Calculated properties

Q: What does r²SCAN give for an In atom (bonded to 5 O; 3.30 Å from the defect) at an O vacancy (charge +2; the missing O was bonded to 2 In and 1 Ga; nearest metals In at 2.2 Å, Ga at 2.3 Å, In at 2.4 Å, In at 3.3 Å and Ga at 3.6 Å) in low-density amorphous InGaZnO4 (5.53 g/cm³) (remark: not checked against measurements; a learned potential made the glass; without the cell's charged background, about 0.2 eV higher per unit of positive charge; with the core hole its sign may differ)?
A: The initial-state In 1s core-level shift (CLS) from the mean In binding energy in the defect-free film is -0.05 eV and the In 1s binding energy shift in the initial-state approximation, relative to the same atom without the defect is -0.02 eV.

Task: estimate the r²SCAN+rVV10 result for tungsten cluster (n = 3) on a bare TaC(100) substrate (lowest flat-lying form).
Answer: minimum W-W interatomic distance in the cluster 2.43 Å, shortest adsorbate–C(surface) distance 1.97 Å, cluster charge by Bader (QTAIM) partitioning 0.32 e, Hirshfeld net spin population N↑ − N↓ of the cluster 0.0 μB and metal–support adhesion energy of the whole cluster, with the free cluster held in its adsorbed shape (positive if bound) 11.13 eV

Task: estimate the HSE06+rVV10 on r²SCAN+rVV10 geometries result for one Ru atom on suspended single-layer 1T-SnS2 with a closest-spaced pair of V_S, one per face (remark: not checked against measurements).
Answer: through-sheet diffusion barrier from where the atom lands 1.90 eV

Task: estimate the PBE0-D3(BJ) result for the gas-phase reaction AlCl(OiPr)2 → AlCl(OiPr) + OiPr (remark: not checked against measurements).
Answer: BDE_298 452.4 kJ/mol and ΔS of reaction at T = 298 K and p = 1 bar 195 J/(mol K)

Q: What does B2GP-PLYP-D3(BJ)//ωB97X-D3(BJ) give for the gas-phase dissociative electron attachment e⁻ + CFBr2I → CFBrI⁻ + Br (remark: not checked against measurements)?
A: The 0 K thermochemical threshold energy is 0.10 eV.

Task: estimate the r²SCAN result for an O atom (bonded to 3 In and 1 Ga; to 2 In and 1 Ga without the defect; 2.51 Å from the defect) at an O vacancy holding two H (charge 0; as two H on metals; the missing O was bonded to 1 In and 2 Ga; nearest metals Ga at 1.9 Å, Ga at 2.0 Å, In at 2.2 Å, In at 3.2 Å and Ga at 3.2 Å) in non-crystalline In-Ga oxide of metal composition In:Ga = 1:1 (remark: such values missed their lab check; a learned potential made the glass).
Answer: ¹⁷O C_Q 1.93 MHz and electric-field-gradient (EFG) asymmetry η 0.89

Task: estimate the r²SCAN+rVV10 result for polar orthorhombic (Pca21) ZrO2 with Ce on 12.5% of the cation sites, with the dopants clustered on neighbouring sites (stress-free, Zr28Ce4O64 cell) (remark: not checked against measurements).
Answer: K_VRH 207 GPa and shear modulus (Voigt–Reuss–Hill average) 99 GPa

Q: What does HSE06 give for a Si vacancy with added 3 H near the interface of SiO2 on the polar faces of 4H-SiC (3.2 Å into the 4H-SiC from interface 1, the Si face, (0001), of 4H-SiC against SiO2) (remark: one site in one model)?
A: The total spin magnetisation in charge state 0 is 1 μB and the maximum on-site spin moment from Hirshfeld partitioning, on C, charge state 0 is 0.57 μB.

Q: What does PBEsol give for vacancy-mediated vanadium diffusion on the Ru sublattice in hcp Ru (path: the lowest for long-range travel) (remark: a rival form or path lies close; this method missed its lab check)?
A: The migration volume (positive if pressure raises the barrier) is 1.9 Å3, the ∂E_m/∂ε_biax in the (001) plane, tensile strain positive is -71 meV/%, the minimum strain derivative of the migration barrier over orientations, uniaxial stress along [100] (tensile strain positive) is -62 meV/% and the highest change in migration barrier per unit tensile strain over all orientations, uniaxial stress along [100] is 23 meV/%.

Task: estimate the HSE06-D3(BJ)//r²SCAN+rVV10 result for H2 adsorbed on amorphous Ta2O5 with 4.7 OH per nm², carrying the product of MoCl5 → MoCl4* + Cl* (with one of the surface's O pulled off it and onto the Mo in the product's settled form) (1.27 nm² cell) (remark: not checked against measurements; one patch of a glass that a learned potential made; the precursor's own reaction is doubtful; the reference surface relaxed to a lower form; the slab has a lower form).
Answer: non-dissociative adsorption energy (negative if bound) -0.14 eV

Task: estimate the HSE06 result for Ni-for-Se substitution in a freestanding 2H-phase WSe2 monolayer (remark: a hybrid suits the metal reservoir poorly; not checked against measurements).
Answer: formation energy when neutral (from fcc Ni and solid Se) 3.21 eV

Q: What does r²SCAN+rVV10 give for the band of the skeletal bend at Al bonded to six O (mixed with the Hf-O stretch of O bonded to two Al and Hf; Al-O stretch of O bonded to two Al and Hf; one mode per cell) at the reacting site after the step O-H* + HfCl4 → O-HfCl3* + HCl on hydroxylated α-Al2O3(0001) (15.3 bridging OH/nm²) (1.4 nm² cell) (remark: the product may have lower forms)?
A: The weight of the assigned motion in the band is 32 %.

Q: What does ωB97M-V//ωB97X-D3(BJ) give for gaseous SiH2(OSiH3) (name: dihydrido(siloxo)silicon)?
A: The Si 3p AO contribution to the ionized MO (vertical ionization) is 62 %, the Si 3s AO contribution to the ionized MO (vertical ionization) is 13 %, the O 2p AO contribution to the ionized MO (vertical ionization) is 11 %, the H 1s AO contribution to the ionized MO (vertical ionization) is 10 % and the √⟨r²⟩ of the orbital emptied upon vertical ionization is 1.6 Å.

Task: estimate the r²SCAN on r²SCAN+rVV10 geometries result for a free-standing (-111) film of 6 cation layers cut from monoclinic (P21/c) Hf0.5Zr0.5O2 (Hf and Zr in alternate planes, bare, doped with 1 Ge for Hf per 44 Å² cell, dopants in the second cation layer) (remark: not checked against measurements).
Answer: E_sol (from rutile GeO2, releasing m-HfO2) 1.103 eV per Ge and doping-induced change in the vacuum level difference (dopant-side surface minus opposite surface) -0.09 eV

Q: What does r²SCAN on PBEsol geometries give for vacancies created by randomly removing Mo atoms in rhombohedral Al5Mo (R-3c) (6.2 per 100 lattice sites, or 38% of the Mo sites)?
A: The estimated relative weight of Al states in the Fermi-level PDOS is 44 % and the estimated relative weight of Mo states in the Fermi-level PDOS is 56 %.

Q: What does B2GP-PLYP-D3(BJ)//ωB97X-D3(BJ) give for the gas-phase dissociation SiF2(NCO) → SiF(NCO) + F (remark: not checked against measurements)?
A: The bond dissociation energy D_0 is 4.67 eV.

Task: estimate the PBEsol on r²SCAN+rVV10 geometries result for a (100) superlattice of rutile TiO2 and SnO2 (2 and 1 cation planes in turn, stress-free, space group Pnn2, the ideal rutile cell's axes) (remark: not checked against measurements; the rutile cell can't hold a distortion that may lower it).
Answer: avg. O Born effective charge (BEC, aa component) -2.67 e, average Z*_bb(O) -2.73 e and average dynamical effective charge of oxygen in the c direction -3.18 e

Task: estimate the ωB97X-D3(BJ) result for gaseous IrHCl2⁻ (doublet, anion of: dichlorohydridoiridium).
Answer: internuclear separation R(Ir–H) 1.529 Å, distance from central Ir to ligand Cl 2.286 Å, Cl–Ir–Cl angle 173 deg and angle subtended at Ir by Cl and H 94 deg

Task: estimate the TASK on r²SCAN geometries result for In2O3 (cubic, Ia-3) with a substitutional Sn content of 9.5×10²⁰/cm³ (3.12% of In lattice sites) (periodic array of neutral dopants, site beside 6 O, at the undoped r2SCAN lattice, site symmetry -3, no spin-orbit coupling) (remark: not checked against measurements; another form is close in energy, and other methods may prefer it).
Answer: dopant scattering strength for electrons 1.21 eV from the band edge at scattering vector 0.62 Å⁻¹, as rms matrix element times cell volume 64 eV Å³

Task: estimate the harmonic transition-state theory on rev-vdW-DF2 result for AlH(hfac)* → AlH* + hfac* on the Ir(111) surface (hfac: hexafluoroacetylacetonate) (remark: this method missed its lab check on barriers; a bond is so stretched that an adsorbate may be little more than its pieces).
Answer: lg(k_fwd/s⁻¹) at 200 °C -4.0, lg(k_fwd/s⁻¹) at 300 °C -1.1 and lg(k_fwd/s⁻¹) at 400 °C 1.0

Task: estimate the PBE0-D3(BJ)//ωB97X-D3(BJ) result for gaseous TaMe4 (name: tetramethyltantalum) (remark: not checked against measurements; a structure keeps a stray imaginary mode).
Answer: vertical ionisation energy (VIE) 6.02 eV, adiabatic ionization energy 5.59 eV, vertical electron affinity EA_v 0.03 eV and adiabatic EA 0.14 eV

Q: What does rev-vdW-DF2 with HSE06 band edges give for As on Cd's site in zinc-blende CdS (F-43m) (with the pure elements as reservoirs) (remark: not checked against measurements)?
A: The defect formation energy at mid-gap is 1.75 eV and the preferred defect charge q with the electron chemical potential at mid-gap is 1 e.

Q: What does DD-RSH-CAM + a hydrogenic model with r²SCAN's band mass give for interstitial Mg in 3C-SiC (F-43m) (remark: a lower state may be missing; this method missed its lab check)?
A: The (+2/+1) thermodynamic transition level above the valence band edge is 2.27 eV, the (+2/+1) thermodynamic transition level below the conduction band edge is 0.17 eV, the (+1/0) thermodynamic transition level above the valence band edge is 2.40 eV and the (+1/0) thermodynamic transition level below the conduction band edge is 0.04 eV.

Task: estimate the transition-state theory on rev-vdW-DF2//r²SCAN+rVV10 result for the reaction [CH3S]* + MoO2Cl2 → Cl* + [CH3S]MoO2Cl at a full inhibitor layer of methanethiol (bound by MeSH → CH3S* + ½ H2; 7.8 per nm²) on bare Mo(110) (1.54 nm² cell, gas at 10 Pa) (remark: not checked against measurements; an unconfirmed saddle; the adsorbed precursor is ionized, so this holds only at about one per cell; with estimated vibrations).
Answer: log10 of the site-normalized net reaction rate in s⁻¹ at 250 °C, with competing channels neglected -10.6, log10 of the site-normalized net reaction rate in s⁻¹ at 400 °C, with competing channels neglected -8.5 and log10 of the site-normalized net reaction rate in s⁻¹ at 550 °C, with competing channels neglected -7.1

Q: What does DD-PBE0 give for interstitial F in amorphous In-Ga-Zn-O with an In:Ga:Zn atomic ratio of 2:3:1 (at a site where it rests at charge -1 as a fluoride ion, with F bonded to Ga at 2.02 Å, Zn at 2.11 Å, Fermi level at the conduction band minimum, against ½F2) (remark: a learned potential made the glass; not checked against measurements; one site in one model)?
A: The formation energy at charge -1 is -3.53 eV.

Q: What does r²SCAN ΔSCF on r²SCAN+rVV10 geometries give for a surface Ge atom (bonded to H and 2 Ge, and to C of the adsorbate; 1.4 Å below the adsorbate-free surface's top heavy atom) beside reacted acetylacetone (enol) (inserted into a surface Ge-Si bond) on Si0.5Ge0.5(100) with Si–OH and Ge–H on every dimer, alternating sides along the dimer row (coverage 0.82 per nm²) (remark: one random arrangement of the alloy; a 3p hole stands in for the 3d one; other products may be lower)?
A: The Ge 3d5/2 core-electron binding energy (CEBE) from the adsorbate-free substrate's vacuum level on a scale anchored to one measured line is 33.65 eV, the Ge 3d5/2 BE shift from the substrate signal is 0.34 eV, the initial-state contribution to the Ge 3d5/2 core-level shift relative to the substrate peak is 0.04 eV and the relaxation contribution to the Ge 3d5/2 chemical shift with respect to the substrate peak is 0.30 eV.

Task: estimate the harmonic transition-state theory on RPBE//rev-vdW-DF2 result for the reaction CH3NC(CH2)NCH2* → CH3NCCH2* + CH2N* on Si-terminated NiSi2(111).
Answer: lg(k_fwd/s⁻¹) at 200 °C 4.8, lg(k_fwd/s⁻¹) at 300 °C 6.5, lg(k_fwd/s⁻¹) at 400 °C 7.7 and log10 of the backward rate constant in site⁻¹ s⁻¹ at 300 °C and unit coverages 5.7

Task: estimate the rev-vdW-DF2//r²SCAN+rVV10 result for MoO2Cl2 adsorbed on a full inhibitor layer of thiophene (bound by thiophene → C4H3S* + ½ H2; 3.9 per nm²) on clean TiN(100) (1.78 nm² cell) (remark: not checked against measurements; its electronic state is in doubt).
Answer: non-dissociative adsorption energy (negative if bound) -1.33 eV

Q: What does r²SCAN+rVV10 give for wurtzite-type GaN with indium substituted on 33.3% of the cation sites ((0001) film at +1% biaxial strain, one quasi-random Ga32In16N48 cell, uniform polarization reversal through the layered hexagonal structure)?
A: The V_TS per cation is 24.65 Å3, the ratio of lattice constants c/a at the transition state is 1.544 and the theoretical band gap (at the transition state) is 1.50 eV.

Q: What does r²SCAN + spin-orbit coupling give for TaH2 (Fm-3m) (r2SCAN structure)?
A: The ρ₀λ product (constant mean free path approximation) is 7.53 ×10⁻¹⁶ Ω m².

Task: estimate the binary-encounter-Bethe (BEB) theory on Hartree-Fock orbitals with an ωB97M-V threshold result for gaseous As(OMe)2 (name: dimethoxoarsenic) (remark: not checked against measurements).
Answer: k_iz (Maxwellian, T_e = 2 eV) 3.9e-16 m³/s, k_iz (Maxwellian, T_e = 3 eV) 2.5e-15 m³/s, k_iz (Maxwellian, T_e = 5 eV) 1.5e-14 m³/s and k_iz (Maxwellian, T_e = 10 eV) 7.6e-14 m³/s

Task: estimate the ωB97M-V//PBE0-D3(BJ) result for gaseous WBr3.
Answer: ground-state spin multiplicity 4